r2SCAN run on monoclinic ordered Ge0.5Si0.5O2 (Cc), +1% biaxial strain in the (100) plane (remark: doubtful) finished: direction-averaged hole mass mh (harmonic mean) = 7.981 m_e